Crystal; System; Theory; Remark; Isotropic ¹⁷O hyperfine coupling a [MHz]; Axial ¹⁷O hyperfine coupling b (A∥ = a + 2b) [MHz]
m-zirconia; Ca_Zr–H_i complex, charge 0, spin 1/2, about C1 symmetry, nucleus: O with 3 Zr at 2.11 to 2.17 Å and 1 O at 2.30 Å, 2.3 Å from the atom with the most spin; r²SCAN on HSE06 geometries; "this charge is never the stable one; in a test radical the isotropic part was over 25% off the all-electron value"; -66.6; -52.8